revPBE+D3 predicts that marcasite CrSb2 (remark: D3 may have made this false) has a calculated minimum vertical gap between the valence and conduction bands of 0.27 eV.

OFR2 gives Rh3Ce in Pm-3m a formation energy from the elements of -0.6 eV per atom.